Simulation summary

| Crystal | Symmetry | Functional | Result |
|---|---|---|---|
| Li4PdIrO6 | C2 | r2SCAN meta-GGA | energy above the ground-state hull 34 meV/atom; cohesive energy of the solid 4.37 eV per atom; D_calc 6.39 g/cm3; formation energy per atom including spin-orbit coupling -1.498 eV per atom |
| Cs₂SrP₂O₆ | R3̄m, no. 166 | r²SCAN shifted to the HSE06 gap | index of refraction at 589 nm for light polarized perpendicular to the c-axis 1.72; refractive index n in the crystallographic c direction at λ = 589 nm 1.71 |